First-principles data

According to r²SCAN on HSE06 geometries, a $\mathrm{Nb_{Ga}}$ center in gallium nitride (charge +1, spin 1/2, about C1 symmetry, nucleus: N with 3 Ga at 1.97 to 1.98 Å and 1 Nb at 2.05 Å, 2.05 Å from the atom with the most spin) has a ¹⁴N quadrupole coupling constant e²qQ/h of -1.00 MHz and a net unpaired spin inside the atomic Voronoi polyhedron of 0.043 electrons.
According to r²SCAN on HSE06 geometries, a $\mathrm{Fe_{Al}}$ center in aluminum nitride (charge +1, spin 2, about C3v symmetry, nucleus: N with 1 Fe at 1.89 Å and 3 Al at 1.95 Å, 1.89 Å from the atom with the most spin) has a ¹⁴N quadrupole coupling constant e²qQ/h of 3.35 MHz and a net unpaired spin inside the atomic Voronoi polyhedron of -0.065 electrons.